1. Sc2CoZn (space group P4/mmm): DFT-r2SCAN energy cost of the most favourable interchange of two atoms of different species 0.60 eV
2. Ag2HgGeS4 (space group Pc): DFT-HSE06 energy cost of the most favourable interchange of two atoms of different species 0.21 eV
3. Au2TeS (space group Cm): DFT-r2SCAN energy cost of the most favourable interchange of two atoms of different species 1.64 eV
4. BeSiP2 (space group I-42d): DFT-r2SCAN energy cost of the most favourable interchange of two atoms of different species 1.12 eV
5. AgTh4Se3 (space group I4/mmm), elements: metals: r2SCAN+rVV10 (remark: another defect is cheaper) energy cost of the most favourable interchange of two atoms of different species 5.36 eV
6. Mn2Ga2Ge (space group C2/m): DFT-r2SCAN energy cost of the most favourable interchange of two atoms of different species 0.03 eV
7. RbAl2Ge2 (space group I4/mmm): DFT-r2SCAN energy cost of the most favourable interchange of two atoms of different species 1.42 eV
8. Sr3PdSb2 (space group Pnma): DFT-r2SCAN (remark: another defect is cheaper) energy cost of the most favourable interchange of two atoms of different species 2.46 eV